Computed values

DFT (r2SCAN) predicts that a Ga atom (bonded to 4 O; 3.86 Å from the defect) at interstitial H (charge -1; as H on metal; nearest metals Ga at 1.5 Å, Ga at 2.6 Å, Ga at 3.4 Å, Ga at 3.4 Å and Ga at 3.5 Å) in amorphous Ga2O3 (a-Ga2O3) (remark: such values missed their lab check; a learned potential made the glass; usually not the lowest form at this charge) has a ⁷¹Ga QCC (C_Q) of 25.9 MHz and an asymmetry ηQ of the quadrupole coupling tensor of 0.17.
LAK on r2SCAN geometries gives a Ga atom (bonded to 4 O; 3.51 Å from the defect) at an O vacancy (charge 0; the missing O was bonded to 2 Ga and 1 Zn; nearest metals Ga at 1.4 Å, Ga at 1.7 Å, Zn at 2.3 Å, Ga at 3.1 Å and Ga at 3.1 Å) in Ga-Zn-O in the amorphous phase (Ga:Zn at. ratio 2:1) (remark: such values missed their lab check; a learned potential made the glass) a ⁷¹Ga QCC (C_Q) of 16.2 MHz.
DFT (r2SCAN) predicts that a Ga atom (bonded to 4 O; 3.74 Å from the defect) at an O vacancy holding one H (charge +1; as H on metal; the missing O was bonded to 3 Ga; nearest metals Ga at 1.9 Å, Ga at 2.0 Å, Ga at 2.3 Å, Ga at 3.4 Å and Ga at 3.4 Å) in amorphous Ga-Zn oxide (Ga:Zn = 5:1) (remark: such values missed their lab check; a learned potential made the glass) has a ⁷¹Ga QCC (C_Q) of 12.1 MHz and an asymmetry ηQ of the quadrupole coupling tensor of 0.86.
HSE06 on r2SCAN geometries gives a Ga atom (bonded to 5 O at 1.88 to 2.04 Å) in In-Ga-O in the amorphous phase (In:Ga at. ratio 1:2) (defect-free, melt-quenched sample 8) (remark: such values missed their lab check; a learned potential made the glass) a ⁷¹Ga QCC (C_Q) of -27.2 MHz.
HSE06 on r2SCAN geometries gives a Ga atom (bonded to 4 O; 3.91 Å from the defect) at an O vacancy holding two H (charge +2; as one H on metal and a hydroxyl; the missing O was bonded to 2 Ga and 1 Zn; nearest metals Ga at 1.9 Å, Ga at 2.2 Å, Zn at 2.6 Å, Ga at 3.0 Å and Ga at 3.6 Å) in amorphous In-Ga-Zn oxide (In:Ga:Zn = 1:4:1) (remark: such values missed their lab check; a learned potential made the glass) a ⁷¹Ga QCC (C_Q) of 17.2 MHz.
DFT (r2SCAN) predicts that a Ga atom (bonded to 4 O; 3.88 Å from the defect) at an O vacancy holding one H (charge +1; as H on metal; the missing O was bonded to 1 In and 2 Ga; nearest metals Ga at 1.8 Å, In at 2.3 Å, Ga at 3.0 Å, Ga at 3.6 Å and Ga at 3.7 Å) in In-Ga-O in the amorphous phase (In:Ga at. ratio 1:5) (remark: such values missed their lab check; a learned potential made the glass; includes a lasting rearrangement of the glass; the sign means little, as η is near 1) has a ⁷¹Ga QCC (C_Q) of 17.2 MHz and an asymmetry ηQ of the quadrupole coupling tensor of 0.92.
HSE06 on r2SCAN geometries predicts that a Ga atom (neighbours O at 1.87, 1.87 and 1.88 Å; H at 1.58 Å; nearest metal Ga at 3.04 Å; 1.58 Å from the defect) at an O vacancy holding one H (charge +1; as H on metal; the missing O was bonded to 2 Ga and 1 Zn; nearest metals Ga at 1.7 Å, Zn at 2.2 Å, Ga at 2.2 Å, Zn at 2.8 Å and Ga at 3.2 Å) in amorphous In-Ga-Zn-O (In:Ga:Zn = 2:3:1) (remark: such values missed their lab check; a learned potential made the glass; includes a lasting rearrangement of the glass) has a ⁷¹Ga QCC (C_Q) of 18.9 MHz and an asymmetry ηQ of the quadrupole coupling tensor of 0.78.